We ran r²SCAN+rVV10 on SrTe2 (I4/mcm, No. 140) and found that its density is 5.51 g/cm³, its energy above competing phases is 13 meV/atom and its cohesive energy is 3.66 eV/atom.
When AlBiCl4Te (I-4, No. 82) is calculated with r²SCAN, the density is 3.76 g/cm³, the energy above competing phases is -10 meV/atom and the cohesive energy is 3.22 eV/atom.
We ran r²SCAN on NdMn4Si2 (P42/mnm) and found that its density is 5.94 g/cm³, its energy above competing phases is -16 meV/atom and its states at Fermi level is 0.44 per eV per atom.
We ran r²SCAN on C17Mo18OV18 (P3m1, No. 156) (without spin polarization) and found that its density is 7.59 g/cm³, its cohesive energy is 6.26 eV/atom and its states at Fermi level is 0.485 per eV per atom.
When BaCuS3Y (Cmcm, No. 63) is calculated with r²SCAN, the density is 4.61 g/cm³, the energy above competing phases is -59 meV/atom and the cohesive energy is 5.14 eV/atom.
When AuTeY2 (Cmcm, No. 63) is calculated with r²SCAN, the density is 7.80 g/cm³, the energy above competing phases is 28 meV/atom, the cohesive energy is 4.73 eV/atom and the states at Fermi level is 0.48 per eV per atom.
We ran r²SCAN+rVV10 on Ca5MgO6 (C2/m, No. 12) and found that its density is 3.43 g/cm³, its energy above competing phases is 56 meV/atom and its cohesive energy is 5.68 eV/atom.
When Sc2O3 (Ia-3) is measured, the density is 3.91 g/cm³ (cubic, single crystal) and the cohesive energy is 7.07 eV per atom (heats of formation). We ran r²SCAN on bixbyite scandium sesquioxide and found that its density is 3.86 g/cm³, its energy above competing phases is -895 meV/atom and its cohesive energy is 7.16 eV/atom.